Calculated properties

PtSi2Ti2 (P4/mbm)
functional: HSE06
density of electronic states g(E) within roughly 0.2 eV on either side of the Fermi level: 0.402 states/eV per atom

Co5FeNi12 (1 0 0) (Cmmm), 10.4 Å thick layer
functional: HSE12
remark: doubtful: the run may have ended in a false, metastable or unconverged electronic or spin state
density of electronic states g(E) within roughly 0.2 eV on either side of the Fermi level: 0.151 states/eV per atom
spin polarization P close to the Fermi level: 38.53 %
maximum site-projected spin moment: 3.510 μ_B

N4TiVZr2 (11-20) (R3m), 4.6 Å thick layer
functional: optPBE-vdW
density of electronic states g(E) within roughly 0.2 eV on either side of the Fermi level: 0.633 states/eV per atom

CrPd4 (0 0 1) (I4/m), 7.7 Å thick layer
functional: MS1
remark: not the ground state
density of electronic states g(E) within roughly 0.2 eV on either side of the Fermi level: 1.000 states/eV per atom
spin polarization P close to the Fermi level: 51.73 %
maximum site-projected spin moment: 3.701 μ_B

Al2LaPd5 (1 0 0) (I4/mmm), 8.3 Å thick layer
functional: HSE06
density of electronic states g(E) within roughly 0.2 eV on either side of the Fermi level: 0.405 states/eV per atom

Co5Ga6Ni (0 1 0) (Cmmm), 6.0 Å thick layer
functional: r²SCAN
density of electronic states g(E) within roughly 0.2 eV on either side of the Fermi level: 0.537 states/eV per atom
spin polarization P close to the Fermi level: -21.50 %
maximum site-projected spin moment: 1.044 μ_B

AlNb5 (0 1 0) (Cmmm), 20.4 Å thick layer
functional: GGA-PBEsol
density of electronic states g(E) within roughly 0.2 eV on either side of the Fermi level: 1.002 states/eV per atom

LaPtPdAl2 (P4/nmm), (100) surface, 8.7 Å film
functional: HSE06
density of electronic states g(E) within roughly 0.2 eV on either side of the Fermi level: 0.545 states/eV per atom

MoCo3Al2 (P4/mmm)
functional: r²SCAN
density of electronic states g(E) within roughly 0.2 eV on either side of the Fermi level: 0.433 states/eV per atom

Au3CuNi2Sn6 (11-20) (P-31m), 3.6 Å thick layer
functional: AM05
density of electronic states g(E) within roughly 0.2 eV on either side of the Fermi level: 0.664 states/eV per atom

Cu4NiRh (1 1 0) (P4/mmm), 3.6 Å thick layer
functional: PBEsol+SOC
remark: doubtful
density of electronic states g(E) within roughly 0.2 eV on either side of the Fermi level: 1.079 states/eV per atom

Co2SiZn (1 1 0) (P4/mmm), 3.8 Å thick layer
functional: HSE06
density of electronic states g(E) within roughly 0.2 eV on either side of the Fermi level: 0.505 states/eV per atom

Mn5Ta4W (1 0 1) (P4/mmm), 11.8 Å thick layer
functional: HSE06
density of electronic states g(E) within roughly 0.2 eV on either side of the Fermi level: 0.313 states/eV per atom

ordered Hf0.6Zr0.4C (1 1 0) (I4/mmm), 4.6 Å thick layer
functional: GGA-PBEsol
density of electronic states g(E) within roughly 0.2 eV on either side of the Fermi level: 0.140 states/eV per atom

AmP (Fm-3m), (001) surface, 16.8 Å film
functional: LDA
density of electronic states g(E) within roughly 0.2 eV on either side of the Fermi level: 1.593 states/eV per atom
spin polarization P close to the Fermi level: 98.35 %
maximum site-projected spin moment: 5.778 μ_B

AlPt8 (1 0 0) (I4/mmm), 8.3 Å thick layer
functional: r²SCAN
density of electronic states g(E) within roughly 0.2 eV on either side of the Fermi level: 1.125 states/eV per atom

Ag8Rh (I4/mmm)
functional: r²SCAN
density of electronic states g(E) within roughly 0.2 eV on either side of the Fermi level: 0.360 states/eV per atom

AgAuPt2Sc4 (R-3m)
functional: HSE06
density of electronic states g(E) within roughly 0.2 eV on either side of the Fermi level: 0.488 states/eV per atom

Pd5Se2 (0 0 1) (C2/c), 10.9 Å thick layer
functional: mBEEF
density of electronic states g(E) within roughly 0.2 eV on either side of the Fermi level: 0.411 states/eV per atom

B3Ir2 (10-10) (P6_3/mmc), 10.7 Å thick layer
functional: vdW-DF2
density of electronic states g(E) within roughly 0.2 eV on either side of the Fermi level: 0.259 states/eV per atom

BaGaZn (0 1 0) (Pnma), 7.3 Å thick layer
functional: vdW-DF-cx
density of electronic states g(E) within roughly 0.2 eV on either side of the Fermi level: 0.754 states/eV per atom

AlOs (1 1 0) (Pm-3m), 6.4 Å thick layer
functional: HSE06
density of electronic states g(E) within roughly 0.2 eV on either side of the Fermi level: 0.636 states/eV per atom

AgCa2 (1 1 0) (Pnma), 5.3 Å thick layer
functional: HSE06
remark: doubtful
density of electronic states g(E) within roughly 0.2 eV on either side of the Fermi level: 0.577 states/eV per atom

CoGe2Sr (11-20) (R-3m), 4.0 Å thick layer
functional: vdW-DF-cx
remark: doubtful: the average over energy may be far from the value at the Fermi level itself, and can even change the other way
density of electronic states g(E) within roughly 0.2 eV on either side of the Fermi level: 0.967 states/eV per atom

GaTi3 (1 1 1) (Pm-3m), 13.7 Å thick layer
functional: HSE06
density of electronic states g(E) within roughly 0.2 eV on either side of the Fermi level: 0.841 states/eV per atom

ScPtCu (I4mm), (100) surface, 5.0 Å film
functional: MVS
remark: doubtful
density of electronic states g(E) within roughly 0.2 eV on either side of the Fermi level: 0.761 states/eV per atom

AsCo2PSr (1 0 0) (I4mm), 7.6 Å thick layer
functional: LDA
density of electronic states g(E) within roughly 0.2 eV on either side of the Fermi level: 0.575 states/eV per atom
maximum site-projected spin moment: 0.001 μ_B

CoGeNb (11-20) (P6_3mc), 4.0 Å thick layer
functional: LDA
density of electronic states g(E) within roughly 0.2 eV on either side of the Fermi level: 0.746 states/eV per atom

BaAg2Sb2 (P4/nmm), (110) surface, 9.5 Å film
functional: HSE06
density of electronic states g(E) within roughly 0.2 eV on either side of the Fermi level: 0.407 states/eV per atom

N5NbY4 (1 0 0) (I4), 11.2 Å thick layer
functional: GGA-PBEsol
density of electronic states g(E) within roughly 0.2 eV on either side of the Fermi level: 0.286 states/eV per atom

BiTe3Y4 (I4/mmm)
functional: LDA
density of electronic states g(E) within roughly 0.2 eV on either side of the Fermi level: 0.517 states/eV per atom

Ga2HfZr2 (P4/mbm)
functional: MS-PBEl
density of electronic states g(E) within roughly 0.2 eV on either side of the Fermi level: 1.100 states/eV per atom